DFT results

## Hf3Mo2Pd intermetallic (space group P4/mmm)
GGA-PBEsol results
bulk modulus: 171 GPa

## HfRhPtAl intermetallic (space group I-4m2)
GGA-PBEsol results
bulk modulus: 205 GPa

## HfAuCd2 intermetallic (space group F-43m)
vdW-DF3-opt2 results
bulk modulus: 115 GPa

## Nb2VIr (space group Ama2)
PET-MAD-S 1.6 (machine-learned potential) results
bulk modulus: 192 GPa

## Cd5SSe3Te (space group Imm2)
Stillinger-Weber (force field) results
bulk modulus: 52 GPa

## CaAl2Te2Se2 (space group Pnc2)
MACE-MPA-0+D3(BJ) (machine-learned potential) results
bulk modulus: 31 GPa

## magnesium indium aluminum sulfide MgInAlS4 (space group I-4)
GGA-PBEsol results
bulk modulus: 35 GPa

## CaMgAu2Si (space group I-4m2)
MACE-MPA-0 (machine-learned potential) results
bulk modulus: 66 GPa

## aluminum indium gallium oxide AlInGa2O6 (space group Cm)
rVV10 results
bulk modulus: 80 GPa

## Zr2Nb2AlGa (space group Cmcm)
GGA-PBEsol results
bulk modulus: 137 GPa

## LaInSe2 (space group Pmn21)
PET-OMat-S (machine-learned potential) results
bulk modulus: 46 GPa

## PdCuZn2 intermetallic (space group Pmmn)
HSE results
bulk modulus: 126 GPa

## lithium magnesium mercury fluoride Li2MgHgF6 (space group R3)
PET-MAD-S 1.6 (machine-learned potential) results
bulk modulus: 60 GPa

## lanthanum platinum germanide LaPtGe3 (space group I4mm)
GGA-PBEsol results
bulk modulus: 107 GPa

## MgZrCu (space group P4/nmm)
PET-OMat-S (machine-learned potential) results
bulk modulus: 66 GPa

## As1 Ca4 Li2 Na2 P2 Sb1 (space group Pm)
HSEsol results
bulk modulus: 38 GPa

## Mg1 Pb1 S1 Se1 (space group C2/m)
PET-OMAD-S+D3(BJ) (machine-learned potential) results
bulk modulus: 64 GPa

## Br3 H4 N1 Sn1 (space group R3)
GAM results
bulk modulus: 11 GPa

## InWN3 (space group P21/m)
r²SCAN results
remark: doubtful: the cell may not be fully relaxed
bulk modulus: 88 GPa

## PdAl5 (space group I4/mcm)
PET-MAD-S 1.6 (machine-learned potential) results
bulk modulus: 98 GPa

## Cu2ZnSiS3Te (space group Cm)
PET-OMat-S (machine-learned potential) results
bulk modulus: 68 GPa

## C1 Mo2 N1 Ru2 (space group Imm2)
PET-OMAD-S (machine-learned potential) results
bulk modulus: 290 GPa

## As1 N1 Nb3 (space group Pm-3m)
GGA-PBEsol results
bulk modulus: 223 GPa

## RuAu3 intermetallic (space group Cmmm)
PET-MAD-S 1.6 (machine-learned potential) results
bulk modulus: 171 GPa

## Pt7Au intermetallic (space group Fm-3m)
GGA-PBEsol results
bulk modulus: 272 GPa

## Co3RhFe2Ga2 intermetallic (space group Fmmm)
MACE-MPA-0 (machine-learned potential) results
bulk modulus: 197 GPa

## MgCd2Zn5S8 (space group P3m1)
GGA-PBEsol results
bulk modulus: 69 GPa

## In3GaAl2As6 (space group Pmm2)
r²SCAN results
bulk modulus: 66 GPa

## lanthanum yttrium scandium oxide La2YScO8 (space group Cm)
GGA-PBEsol results
bulk modulus: 143 GPa

## strontium gallium aluminum telluride SrGaAlTe4 (space group P4/nbm)
HSE results
bulk modulus: 25 GPa

## post-perovskite calcium stannate
PET-OMAD-S (machine-learned potential) results
bulk modulus: 139 GPa
observed: CaSnO3 (Pnma): bulk modulus = 163 GPa

## TaNbRu4Cu2 (space group I4/mmm)
SevenNet-0 (machine-learned potential) results
bulk modulus: 234 GPa